InGaZnO4 [P2/m], vacancy of Zn next to a vacancy of Zn, Ga and Zn ordered in rows, charge -1, spin 1/2, about C1 symmetry, nucleus: Ga with 5 O at 1.88 to 2.06 Å, 2.89 Å from the atom with the most spin; PBEsol on HSE06 geometries (remark: the isotropic part lacks core polarization); isotropic hyperfine parameter a(⁶⁹Ga): -53.6 MHz; ⁶⁹Ga anisotropic hyperfine parameter b (A∥ = a + 2b): 1.80 MHz
an adatom of S on the Se face on free-standing monolayer WSSe (Janus 2H); DFT-HSE06 (remark: the same atoms are lower as another defect; not checked against measurements); binding energy of the free neutral atom to the sheet (positive if bound): 1.31 eV
fourth intermediate in the aqueous cleavage of the Si-O bond of SiF3-OGe(OH)3 (a cluster model of SiGe's oxide) by HF, 3 further explicit waters, etchant at 1 mol/L, associative path; at this point: adduct; ωB97M-V/SMD//B3LYP-D4; Si-O Wiberg bond order (bond to the leaving group): 0.29; q$_{IAO}$(central Si): 1.99 e; partial charge on the leaving oxygen from intrinsic atomic orbital analysis: -0.78 e
Si(100)-(2×1) surface with one OH and one H per dimer and all OH groups aligned on one side of the row, reaction Si-H* + SiMe3(NMe2) → Si-SiMe3* + HNMe2 (SiMe3(NMe2) = (dimethylamino)trimethylsilane), 1.18 nm² slab cell, gas phase at 10 Pa; transition-state theory on ωB97M-V//r²SCAN+rVV10 (remark: r2SCAN+rVV10 missed its lab check on sticking probabilities; with estimated vibrations); log₁₀ of the net reaction rate per surface site (s⁻¹) at 150 °C, side reactions ignored: -12.6; log₁₀ of the net reaction rate per surface site (s⁻¹) at 250 °C, side reactions ignored: -10.6; log₁₀ of the net reaction rate per surface site (s⁻¹) at 350 °C, side reactions ignored: -9.3; log₁₀ of the net reaction rate per surface site (s⁻¹) at 450 °C, side reactions ignored: -8.3